First-principles data

When Sc3Co4Ge4 (space group #71) is calculated with r2SCAN, the magnetic moment per atom is 0.00 μB per atom.
When SrRh3Cu2 (space group #191) is calculated with r2SCAN, the magnetic moment per atom is 0.00 μB per atom.
When Li5Cu9Al2Si4 (space group P-4m2) is calculated with PBEsol, the magnetic moment per atom is 0.00 μB per atom.
When MnAlSi (space group #22) is calculated with PBE, the magnetic moment per atom is 0.00 μB per atom.
When Cs2NaAlF6 (space group #166) is calculated with PBE, the magnetic moment per atom is 0.00 μB per atom.
We ran r²SCAN+rVV10 on NaTlTe2 (space group I4/m) and found that its magnetic moment per atom is 0.00 μB per atom.
When Mn3Cr2O6 (space group #12) is calculated with r²SCAN+U (remark: the magnetic order is undecided), the magnetic moment per atom is 1.00 μB per atom.
We ran r²SCAN+rVV10 on Mn2PCl (space group #99) and found that its magnetic moment per atom is 0.00 μB per atom.